First-principles data

[revPBE] tin selenide SnSe2, two-dimensional (2D) nanosheet: electron affinity χ = 5.12 eV
[r2SCAN] WMoSe2Te2 (Cm), sheet, 1 layer: electron affinity χ = 3.67 eV
[LDA] In2SeS (R3m, No. 160), two-dimensional (2D) nanosheet, 1 ML (remark: doubtful): electron affinity χ = 4.69 eV
[PBEsol] Al3P2As(100) surface (I-4m2, No. 119), 3.9 Å thick film: electron affinity χ = 3.80 eV
[r2SCAN] tetragonal Cu2S(001) surface, 13.0 Å thick film: electron affinity χ = 3.39 eV [expt.: Cu2S (phase not stated): electron affinity = 4.3 eV]
[PBE] InGaAsSb (Pmm2), (100) surface, 10.9 Å film: electron affinity χ = 4.10 eV
[LDA] hexagonal Gd2O3(0001) surface (P-3m1, No. 164), 17.3 Å thick film: electron affinity χ = 3.28 eV [expt.: Gd2O3 (Ia-3): electron affinity = 2.5 eV]
[PBEsol] GaAlPSb(11-20) surface (P3m1, No. 156), 6.1 Å thick film: electron affinity χ = 4.68 eV
[r2SCAN+D3(BJ)] monoclinic NaOH (P21/m), (010) surface, 15.2 Å film: electron affinity χ = 1.08 eV
[PBE+D3] indium aluminum oxide InAlO3 (R3c, No. 161), (11-20)-oriented surface, 10.4 Å thick film: electron affinity χ = 5.02 eV
[HSE03] orthorhombic MgGeN2(100) surface (Pna21, No. 33), 8.3 Å thick film: electron affinity χ = 3.19 eV
[PBE+D3(BJ)] Bi4S3Se3 (C2/m, No. 12), two-dimensional (2D) nanosheet, 1 ML: electron affinity χ = 5.12 eV